Task: estimate the DFT (PBEsol) result for the band of the symmetric C-H stretch of CH3 bonded to N (8 modes per cell) at the reacting site after the step Hf(NMe2)4 → Hf(NMe2)3* + NMe2* on bare GaN(10-10) (1.0 nm² cell) (remark: the product may have lower forms).
Answer: mean length of the bonds involved in the stretch 1.110 Å